Simulation summary

| compound | system | method | remark | result |
|---|---|---|---|---|
| aqueous cleavage of the Si-C bond of Si(OH)3-CH2NH2 (a cluster model of a low-k film, as made or after a plasma) by OH⁻ | 3 extra explicit H2O, [etchant] = 1 M, associative pathway | PBE0-D3(BJ)/SMD//B3LYP-D4 | this method missed its lab check | ΔG of the reactant complex vs. separated reactants (25 °C) -15.5 kJ mol⁻¹; G(TS1) − G(separated reactants) for Si–O formation at 25 °C 70.4 kJ mol⁻¹; Gibbs energy of the addition intermediate at 25 °C measured from the isolated reactants 43.7 kJ mol⁻¹; ΔG(isolated reactants → transition state 2) for Si–C cleavage accompanied by H transfer at 25 °C 93.5 kJ mol⁻¹; product-complex free energy at 25 °C, referenced to the free reactants -122.3 kJ mol⁻¹ |
| the aqueous cleavage of the Si-O bond of Si(OH)F2-OSiH3 (a cluster model of SiO2) by HF with HCl | 3 further explicit waters, etchant at 1 mol/L, its parts already together, associative path | LC-ωPBE-D3(BJ)/SMD//B3LYP-D4 | this method missed its lab check | ΔG of the reactant complex vs. separated reactants (25 °C) 24.2 kJ mol⁻¹; ΔG at 25 °C from the separated reactants to the first transition state (Si–F bond formation with hydrogen transfer) 52.7 kJ mol⁻¹; Gibbs energy of the addition intermediate at 25 °C measured from the isolated reactants 31.7 kJ mol⁻¹; Gibbs free energy of TS2 (Si–O bond cleavage with H transfer) relative to the separated reactants at 25 °C 51.1 kJ mol⁻¹; product-complex free energy at 25 °C, referenced to the free reactants 25.0 kJ mol⁻¹ |
| Si-Ge bond breaking by F⁻(aq) in SiGe modeled as a Si(GeH3)2(OH)-GeH3 cluster | 3 extra explicit H2O, [etchant] = 1 M, associative pathway | ωB97M-V/SMD//B3LYP-D4 | this method missed its lab check | ΔG of the reactant complex vs. separated reactants (25 °C) 20.7 kJ mol⁻¹; G(TS1) − G(separated reactants) for Si–F formation at 25 °C 43.9 kJ mol⁻¹; relative free energy ΔG of the adduct IM1 at 25 °C (separated reactants taken as zero) 31.1 kJ mol⁻¹; ΔG of the second intermediate vs. separated reactants (bond broken, new group bound to the center, 25 °C) 38.8 kJ mol⁻¹; G_rel of the 3rd TS (H transfer, T = 25 °C, zero at separated reactants) 41.8 kJ mol⁻¹; product-complex free energy at 25 °C, referenced to the free reactants -41.1 kJ mol⁻¹ |
| wet-etch step in which H2SO4 in water breaks the Si-O bond of the SiO2 cluster model Si(OSiH3)2F-OSiH3 | 3 extra explicit H2O, [preassociated etchant] = 1 M, associative mechanism | ωB97M-V/C-PCM//B3LYP-D4 | this method missed its lab check | ΔG of the reactant complex vs. separated reactants (25 °C) 31.1 kJ mol⁻¹; G(TS1) − G(separated reactants) for Si–O formation at 25 °C 62.2 kJ mol⁻¹; relative free energy ΔG of the adduct IM1 at 25 °C (separated reactants taken as zero) 51.5 kJ mol⁻¹; G(INT2, adduct) − G(separated reactants) at 25 °C 77.8 kJ mol⁻¹; product-complex free energy at 25 °C, referenced to the free reactants 41.2 kJ mol⁻¹ |
| the aqueous cleavage of the Ge-O bond of Ge(OH)3-OGe(OH)3 (a cluster model of GeO2) by H3PO4 | 3 further explicit waters, etchant at 1 mol/L, associative path | r2SCAN-D4/SMD//B3LYP-D4 | this method missed its lab check | ΔG of the reactant complex vs. separated reactants (25 °C) -6.9 kJ mol⁻¹; G(TS1) − G(separated reactants) for Ge–O formation at 25 °C 14.2 kJ mol⁻¹; Gibbs energy of the addition intermediate at 25 °C measured from the isolated reactants 5.3 kJ mol⁻¹; Gibbs free energy of TS2 (Ge–O bond cleavage with H transfer) relative to the separated reactants at 25 °C 17.6 kJ mol⁻¹; product-complex free energy at 25 °C, referenced to the free reactants 3.4 kJ mol⁻¹ |
| aqueous cleavage of the Ge-O bond of Ge(GeH3)3-OH (a cluster model of germanium) by F⁻ | 3 extra explicit H2O, [etchant] = 1 M, associative pathway | LC-ωPBE-D3(BJ)/SMD//B3LYP-D4 | this method missed its lab check | ΔG of the reactant complex vs. separated reactants (25 °C) 29.9 kJ mol⁻¹; Gibbs energy of the addition intermediate at 25 °C measured from the isolated reactants 48.9 kJ mol⁻¹; Gibbs free energy of TS2 (Ge–O bond cleavage with H transfer) relative to the separated reactants at 25 °C 79.9 kJ mol⁻¹; product-complex free energy at 25 °C, referenced to the free reactants 62.3 kJ mol⁻¹ |
| the aqueous cleavage of the Si-N bond of Si(NH2)3-NHSiH3 (a cluster model of silicon nitride) by water (helped by H2SO4) | 3 further explicit waters, etchant at 1 mol/L, its parts already together, associative path | LC-ωPBE-D3(BJ)/SMD//B3LYP-D4 | this method missed its lab check | ΔG of the reactant complex vs. separated reactants (25 °C) -43.7 kJ mol⁻¹; G(TS1) − G(separated reactants) for Si–O formation at 25 °C -37.7 kJ mol⁻¹; relative free energy ΔG of the adduct IM1 at 25 °C (separated reactants taken as zero) -70.6 kJ mol⁻¹; G(INT2, adduct) − G(separated reactants) at 25 °C -97.2 kJ mol⁻¹; G_rel of the 3rd TS (H transfer, T = 25 °C, zero at separated reactants) -95.2 kJ mol⁻¹; ΔG(INT3, adduct) vs. separated reactants at 25 °C -113.6 kJ mol⁻¹ |
| aqueous cleavage of the Si-Si bond of Si(SiH3)(NH2)(OH)-SiH3 (a cluster model of silicon with nitrogen) by water | 3 additional explicit water molecules, pure water, associative mechanism | r2SCAN-D4/SMD//B3LYP-D4 | this method missed its lab check | ΔG of the reactant complex vs. separated reactants (25 °C) 7.3 kJ mol⁻¹; G_rel of the 1st TS (Si–O formation with 2-fold H transfer, 25 °C, separated reactants as reference) 56.8 kJ mol⁻¹; Gibbs energy of the addition intermediate at 25 °C measured from the isolated reactants -0.6 kJ mol⁻¹; ΔG(TS2) vs. separated reactants (Si-Si breaks, H transfer, 25 °C) 44.9 kJ mol⁻¹; product-complex free energy at 25 °C, referenced to the free reactants -106.4 kJ mol⁻¹ |
| SiH(GeH3)2-H + HF (Si-H cleavage in water, SiGe cluster model) | 3 extra explicit H2O, [etchant] = 1 M, associative pathway | ωB97M-V/SMD//B3LYP-D4 | this method missed its lab check | ΔG of the reactant complex vs. separated reactants (25 °C) 28.5 kJ mol⁻¹; Gibbs energy of the addition intermediate at 25 °C measured from the isolated reactants 75.4 kJ mol⁻¹; Gibbs energy change from the separated reactants to transition state 2 (Si–H bond scission accompanied by hydrogen transfer) at 25 °C 86.8 kJ mol⁻¹; product-complex free energy at 25 °C, referenced to the free reactants -36.2 kJ mol⁻¹ |
| aqueous cleavage of the Si-N bond of Si(OPO(OH)2)(OH)2-NHSiH3 (a cluster model of nitride in phosphoric acid) by F⁻ | 3 extra explicit H2O, [etchant] = 1 M, associative pathway | ωB97M-V/C-PCM//B3LYP-D4 | this method missed its lab check | ΔG of the reactant complex vs. separated reactants (25 °C) -39.8 kJ mol⁻¹; ΔG at 25 °C from the separated reactants to the first transition state (Si–F bond formation with hydrogen transfer) -14.6 kJ mol⁻¹; relative free energy ΔG of the adduct IM1 at 25 °C (separated reactants taken as zero) -47.1 kJ mol⁻¹; Gibbs free energy change from the isolated reactants to the second transition state (involving 2 H transfers) at 25 °C 4.2 kJ mol⁻¹; G(INT2, adduct) − G(separated reactants) at 25 °C -43.9 kJ mol⁻¹; Gibbs free energy of TS3 (Si-N bond cleavage) relative to the separated reactants at 25 °C -37.8 kJ mol⁻¹ |
| the aqueous cleavage of the Si-N bond of Si(NH2)2F-NHSiH3 (a cluster model of silicon nitride) by HF2⁻ | 6 further explicit waters, etchant at 1 mol/L, associative path | r2SCAN-D4/SMD//B3LYP-D4 | this method missed its lab check | ΔG of the reactant complex vs. separated reactants (25 °C) 20.7 kJ mol⁻¹; G(TS1) − G(separated reactants) for Si–F formation at 25 °C 36.6 kJ mol⁻¹; relative free energy ΔG of the adduct IM1 at 25 °C (separated reactants taken as zero) -33.6 kJ mol⁻¹; G(INT2, adduct) − G(separated reactants) at 25 °C 13.4 kJ mol⁻¹; G_rel of the 3rd TS (H transfer, T = 25 °C, zero at separated reactants) 13.1 kJ mol⁻¹; ΔG(INT3, adduct) vs. separated reactants at 25 °C -0.8 kJ mol⁻¹ |
| the aqueous oxidation of the Ge-Si bond of Ge(SiH3)(OH)2-SiH3 (a cluster model of SiGe) by HO2⁻ | no further explicit waters, etchant at 1 mol/L, multistep oxidation | LC-ωPBE-D3(BJ)/SMD//B3LYP-D4 | this method missed its lab check; with so few waters the separated reactants lie too high, so the etchant seems too reactive | ΔG of the reactant complex vs. separated reactants (25 °C) 0.3 kJ mol⁻¹; G(TS1) − G(separated reactants) for Si–O formation at 25 °C 7.3 kJ mol⁻¹; ΔG(IM1) vs. separated reactants (bond intact, 25 °C) -23.3 kJ mol⁻¹; ΔG(separated reactants → intermediate 2) at 25 °C (bond cleavage with no replacement) -14.2 kJ mol⁻¹; Gibbs energy of the third transition state relative to the separated reactants (Ge-O forms and O-O breaks, 25 °C) 29.5 kJ/mol; product-complex free energy at 25 °C, referenced to the free reactants -471.9 kJ mol⁻¹ |
| aqueous cleavage of the Al-O bond of [Al(OH)3-OSi(OH)3]⁻ (a cluster model of a silicate of Al) by F⁻ | 3 additional explicit water molecules, 1 M etchant, pathway in which the metal first binds the incoming group | LC-ωPBE-D3(BJ)/SMD//B3LYP-D4 | this method missed its lab check; continuum solvation is poor at so high a charge; includes the metal's uptake of water; the metal may hold too few waters; forms with a further bridge, which can be much lower, were left out | ΔG of the reactant complex vs. separated reactants (25 °C) 25.0 kJ mol⁻¹; G(TS1) − G(separated reactants) for Al–F formation at 25 °C 44.9 kJ mol⁻¹; relative free energy of the pre-cleavage intermediate carrying a new non-aqua ligand on the metal (25 °C, sum of isolated reactants set to zero) 33.5 kJ mol⁻¹; Gibbs energy of the Al–O cleavage transition state (TS2) at 25 °C measured from the reactants at infinite separation 58.0 kJ mol⁻¹; product-complex free energy at 25 °C, referenced to the free reactants 45.5 kJ mol⁻¹ |
| breaking of the Si-N bond by OH⁻(aq) in SiN_x modeled as the cluster Si(NH2)2(OH)-NHSiH3 | 1 further explicit water, etchant at 1 mol/L, associative path | DLPNO-CCSD(T)/CBS//B3LYP-D4 plus ωB97M-V/SMD solvation | this method missed its lab check; with so few waters the separated reactants lie too high, so the etchant seems too reactive | ΔG of the reactant complex vs. separated reactants (25 °C) -9.7 kJ mol⁻¹; G(TS1) − G(separated reactants) for Si–O formation at 25 °C 44.8 kJ mol⁻¹; Gibbs energy of the addition intermediate at 25 °C measured from the isolated reactants 10.7 kJ mol⁻¹; Gibbs free energy of TS2 (Si–N bond cleavage with 2 H transfers) relative to the separated reactants at 25 °C 43.2 kJ mol⁻¹; product-complex free energy at 25 °C, referenced to the free reactants -31.8 kJ mol⁻¹ |
| Ge-Si bond oxidation by HO2⁻(aq) (Ge(OSiH3)2(SiH3)-SiH3 cluster, model for SiGe under native oxide) | with 3 extra water molecules treated explicitly, 1 mol L⁻¹ etchant, oxidation via a multistep mechanism | ωB97M-V/C-PCM//B3LYP-D4 | this method missed its lab check | ΔG of the reactant complex vs. separated reactants (25 °C) 17.5 kJ mol⁻¹; G(TS1) − G(separated reactants) for Si–O formation at 25 °C 15.7 kJ mol⁻¹; ΔG(IM1) vs. separated reactants (bond intact, 25 °C) -26.0 kJ mol⁻¹; ΔG(separated reactants → intermediate 2) at 25 °C (bond cleavage with no replacement) -40.9 kJ mol⁻¹; Gibbs energy of the third transition state relative to the separated reactants (Ge-O forms, O-O breaks and H transfer, 25 °C) -5.5 kJ/mol; product-complex free energy at 25 °C, referenced to the free reactants -468.7 kJ mol⁻¹ |
| aqueous Ge-H bond breaking on germanium (GeH(GeH3)2-H cluster) with HF as the etching species | no further explicit waters, etchant at 1 mol/L, direct path with no adduct | PBE0-D3(BJ)/SMD//B3LYP-D4 | this method missed its lab check | ΔG of the reactant complex vs. separated reactants (25 °C) 20.3 kJ mol⁻¹; ΔG‡ vs. separated reactants (Ge–F formation, Ge–H cleavage, H transfer, 25 °C) 171.7 kJ mol⁻¹; product-complex free energy at 25 °C, referenced to the free reactants -7.4 kJ mol⁻¹ |